Computed values

crystal & space group & system & method & result \\
\hline
SnRuMg2 & P6_3/mmc & (11-20) slab, 9.1 Å thick layer & DFT-r2SCAN & ⟨dNN⟩ 2.687 Å; separation of the film's two opposite outermost atomic planes 7.101 Å; shortest interatomic distance 2.544 Å \\
BaMgAuAg & R3m & (11-20) surface, 4.7 Å film & DFT-r2SCAN & ⟨dNN⟩ 2.887 Å; separation of the film's two opposite outermost atomic planes 2.508 Å; shortest interatomic distance 2.661 Å \\
Mg3Ir2Cu & Cmmm & (100) surface, 8.6 Å film & DFT-r2SCAN & ⟨dNN⟩ 2.605 Å; separation of the film's two opposite outermost atomic planes 7.647 Å; shortest interatomic distance 2.531 Å \\
UAsS & P4/nmm & (100) slab, 9.5 Å thick layer & DFT-PBEsol & ⟨dNN⟩ 2.668 Å; separation of the film's two opposite outermost atomic planes 7.668 Å; shortest interatomic distance 2.627 Å \\
BaAg4Zn4 & I4/m & (001) surface, 9.1 Å film & DFT-r2SCAN & ⟨dNN⟩ 2.696 Å; separation of the film's two opposite outermost atomic planes 7.135 Å; shortest interatomic distance 2.564 Å \\
PtSiS & Pca2_1 & (100) slab, 11.5 Å thick layer & DFT-PBEsol & ⟨dNN⟩ 2.232 Å; separation of the film's two opposite outermost atomic planes 10.13 Å; shortest interatomic distance 2.168 Å \\
In2PdZr & - & (001) surface slab, film thickness ~10 Å, plane indexed on the ordered lattice, Ga replacing the outermost In atoms & DFT-PBEsol & ⟨dNN⟩ 2.707 Å; thickness d from the bottommost to the topmost atom 9.125 Å; shortest interatomic distance between a substituted site and the remainder of the film 2.676 Å \\
ordered W0.8Mo0.2S1.4Se0.6 & Cm & two-dimensional crystal, 2L & r2SCAN+D3(BJ) & ⟨dNN⟩ 2.425 Å; thickness d from the bottommost to the topmost atom 9.831 Å; average layer-to-layer distance 6.368 Å \\
NaBGeO4 & I-4 & (100) slab, 4.8 Å thick layer & DFT-HSE06 & ⟨dNN⟩ 1.617 Å; separation of the film's two opposite outermost atomic planes 3.686 Å; shortest interatomic distance 1.438 Å \\
Al2Si2O7 & - & (010) film, about 12 Å thick (on the ordered crystal's own axes), with Ga for the outermost Al & DFT-PBEsol & ⟨dNN⟩ 1.676 Å; thickness d from the bottommost to the topmost atom 11.15 Å; shortest interatomic distance between a substituted site and the remainder of the film 1.790 Å \\
AlPt2MgBa & I-4m2 & (100) slab, 4.3 Å thick layer & DFT-r2SCAN & ⟨dNN⟩ 2.610 Å; separation of the film's two opposite outermost atomic planes 3.617 Å; shortest interatomic distance 2.403 Å \\
Hf4SbAsP2 & P-6m2 & (11-20) surface, 9.3 Å film & DFT-r2SCAN & ⟨dNN⟩ 2.553 Å; separation of the film's two opposite outermost atomic planes 8.341 Å; shortest interatomic distance 2.442 Å \\